With r2SCAN, we obtain for the (001) ScGe3 surface (space group Cmcm, orthorhombic) (3.8 Å film) a surface energy of 0.9 J/m2.
Calculations on the (110) AlN surface (space group P4_2/mnm, tetragonal) (13.1 Å film) with AM05 (remark: doubtful: it includes the strain energy of another functional's geometry) yield a surface energy of 2.7 J/m2.
Calculations on the (100) CaRuAsF surface (space group P4/nmm, tetragonal) (4.0 Å film) with r2SCAN yield a surface energy of 1.2 J/m2.
Calculations on the (101) surface of CaCu4Zn4 (space group I4/m) (11.4 Å film) with HSE06 (remark: doubtful: it includes the strain energy of another functional's geometry) yield a surface energy of 1.1 J/m2.
Calculations on the (001) CaAuZn2 surface (space group Cmcm, orthorhombic) (10.2 Å film) with HSEsol (remark: doubtful: it includes the strain energy of another functional's geometry) yield a surface energy of 1.0 J/m2.
With HSE06, we obtain for the (11-20) GaAl3P3As surface (space group P3m1, trigonal) (7.8 Å film) a surface energy of 0.8 J/m2.
Calculations on the (010) YZr5N6 surface (space group C2/m, monoclinic) (14.6 Å film) with r2SCAN yield a surface energy of 3.0 J/m2.
Calculations on the (110) La3ZnIn2 surface (space group P4/mmm, tetragonal) (5.3 Å film) with PET-OMat-S (machine-learned potential) yield a surface energy of 0.7 J/m2.